Simulation summary

| crystal | symmetry | system | method | remark | result | experimental value |
|---|---|---|---|---|---|---|
| H4Si3O4 | I-42d | - | r2SCAN+D4 | - | formation energy per atom -1.60 eV/atom | - |
| SrSc7In7HfF48 | P1 | - | r2SCAN0 | - | theoretical bandgap energy 9.31 eV | - |
| ReRuAlSi2 | I4mm | temperature: 1200 | PET-MAD | - | thermal expansion anisotropy (α_max − α_min along the cell axes) from 300 K to 1200 K in MD with a universal potential 2.1 ppm/K | - |
| Cs3TeF | Pm-3m | - | HSE06 | - | theoretical minimum vertical gap between the valence and conduction bands 3.16 eV | - |
| BiScO3 | C2/c | - | r2SCAN+rVV10 | - | interband spacing to the next-higher band at the electron band edge 0.76 eV; smallest energy separation to the next band among states near the valence band maximum 0.02 eV; mh* along the lightest direction 2.54 m0; mh* along the heaviest direction 4.68 m0; splitting between the spin-up and spin-down valence band maxima 0.00 eV; splitting between the top two valence bands at the VBM 0.14 eV | - |
| (10-1)-oriented Na8GaAl4HSi6BO26F surface | P1 | - | r2SCAN | - | γ_surf 1.13 J m⁻² | - |
| (010)-oriented RbY12Ge10Te2 surface | Cmmm | - | r2SCAN | - | work function φ 2.21 eV | - |
| As2Se3 | R3 | - | r2SCAN+rVV10 | - | bulk modulus B 16 GPa | As2Se3 (amorphous): bulk modulus = 14.37 GPa (298 K, adiabatic) |
| CsTh2P3 | P-3m1 | - | HSE06 with spin-orbit coupling | - | difference between the direct and fundamental band gaps (HSE06+SOC) 0.00 eV; Eg(HSE06) − Eg(HSE06+SOC) 0.03 eV | - |
| Al | P-3m1 | - | r2SCAN | with most of the surface rearranged | average surface energy γ_avg of the Wulff particle 0.77 J m⁻²; relative area of the most exposed facet family in the Wulff construction 40 %; Wulff shape flatness 1.55; elongation of the Wulff shape 1; energy of formation of a 5 nm nanocrystal 0.160 eV/atom | Al (Fm-3m): mean surface energy = 0.98 J/m² (crystal-vapor) |
| Ta5Ni13Pd2 | I4/mmm | - | r2SCAN | - | theoretical bandgap energy 0.00 eV | - |
| ZnMo2O4 | Pbcm | - | r2SCAN+U | - | ρ 6.18 g cm⁻³ | - |